Simulation summary

When NbS₂Cl₂ in C2/m, monoclinic is calculated with r2SCAN+rVV10 and r2SCAN, the average ħω_LO is 34 meV.

We ran DFT-r2SCAN on Pr4O4(PO4)Cl in Pmn21 and found that its average ħω_LO is 42 meV.

We ran r2SCAN+rVV10 and r2SCAN on Ag3NbSe4 in P-43m and found that its average ħω_LO is 24 meV.

When W₂MoS₆ in P6̄m2, hexagonal is calculated with r2SCAN+rVV10 and r2SCAN, the average ħω_LO is 47 meV.

We ran DFT-r2SCAN on Li2GeO3 in Cmc21 and found that its average ħω_LO is 83 meV.

When ordered Mg₀.₅Hg₀.₅S in P4̄m2, tetragonal is calculated with DFT-r2SCAN, the average ħω_LO is 26 meV.

When BiSbSe3 in Pnma is calculated with r2SCAN+rVV10 and r2SCAN, the average ħω_LO is 18 meV.

When Cu₃NbTe₃S in R3m, rhombohedral is calculated with r2SCAN+rVV10 and r2SCAN, the average ħω_LO is 25 meV.

We ran DFT-r2SCAN on γ-Li₃PS₄ and found that its average ħω_LO is 55 meV.

When AgCuAl₂Te₄ in I4̄2m, tetragonal is calculated with r2SCAN+rVV10 and r2SCAN, the average ħω_LO is 34 meV.

When La₃AlTe₆ in Cmc2₁, orthorhombic is calculated with r2SCAN+rVV10 and r2SCAN, the average ħω_LO is 21 meV.

We ran DFT-r2SCAN on YP₅ in P2₁/m, monoclinic and found that its average ħω_LO is 27 meV.

We ran DFT-r2SCAN on GeS₂ in I4̄2d, tetragonal and found that its average ħω_LO is 36 meV.

We ran DFT-r2SCAN on LaTaO₄ in C2/c, monoclinic and found that its average ħω_LO is 62 meV.

When Sc2MoO6 in P42/mnm is calculated with DFT-r2SCAN, the average ħω_LO is 80 meV.

When SeS₂ in C2, monoclinic is calculated with r2SCAN+rVV10 and r2SCAN, the average ħω_LO is 22 meV.

When Na2CdSnS4 in I-4 is calculated with r2SCAN+rVV10 and r2SCAN, the average ħω_LO is 33 meV.

When CaEr₂S₄ in Pnma, orthorhombic is calculated with DFT-r2SCAN, the average ħω_LO is 39 meV.

When SrSnOSe in Pnma, orthorhombic is calculated with r2SCAN+rVV10 and r2SCAN, the average ħω_LO is 25 meV.

When α-As₂Se₃ is calculated with r2SCAN+rVV10 and r2SCAN, the average ħω_LO is 22 meV.

When RbLiMoO₄ in Cc, monoclinic is calculated with DFT-r2SCAN, the average ħω_LO is 39 meV.

When 4H-AlN is calculated with DFT-r2SCAN, the average ħω_LO is 113 meV.

When NbRhSn half-Heusler is calculated with DFT-r2SCAN, the average ħω_LO is 32 meV.

When AsPS₃ in Ima2, orthorhombic is calculated with r2SCAN+rVV10 and r2SCAN, the average ħω_LO is 22 meV.

When Sr2ZnBiN in P21/m is calculated with r2SCAN+rVV10 and r2SCAN, the average ħω_LO is 30 meV.

When NbBr₄ in C2/m, monoclinic is calculated with r2SCAN+rVV10 and r2SCAN, the average ħω_LO is 22 meV.

We ran DFT-r2SCAN on CsNaTiF₆ in Pbcm, orthorhombic and found that its average ħω_LO is 31 meV.

We ran r2SCAN+rVV10 and r2SCAN on SrCa₂Bi₂ in P3̄m1, trigonal and found that its average ħω_LO is 18 meV.

When La₂O₂(O₂) in C2/m, monoclinic is calculated with DFT-r2SCAN, the average ħω_LO is 60 meV.

We ran DFT-r2SCAN on Nd₂O₂Se in P3̄m1, trigonal and found that its average ħω_LO is 49 meV.

When Ba₂ZrTiN₄ in P4mm, tetragonal is calculated with DFT-r2SCAN, the average ħω_LO is 54 meV.

When BaCaAg₂As₂ in P3̄m1, trigonal is calculated with r2SCAN+rVV10 and r2SCAN, the average ħω_LO is 15 meV.